| Formula | System | Functional | Remark | Binding energy of H relative to an interstitial H 7.0 Å into the InAs, E$_{F}$ at the VBM of InAs (positive = bound) [eV] | Binding energy (positive if bound) relative to interstitial H 7.0 Å into the InAs, Fermi level at mid-gap of InAs [eV] | Energy to release H into an interstitial site 7.0 Å into InAs, Fermi level at the InAs conduction-band minimum [eV] |
|---|---|---|---|---|---|---|
| an In dangling bond (backed by two As and one O) with added H near the interface of Al2O3 on In-terminated InAs(001) | 0.5 Å into the InAs from interface 2, the lower cation-terminated (001) face of InAs against Al2O3 | r2SCAN meta-GGA | one site in one model; a nearby site is lower; a lower state of another sort isn't counted; a lower structure may be missing; not checked against measurements | 0 | 0 | 0 |